crystal; symmetry; functional; energy of mixing ΔE_mix (reference states: SrInN and SrAuN, both in space group P4/nmm) [meV/atom]
Sr2InAuN2; P4mm; SevenNet-0 (machine-learned potential); -92.89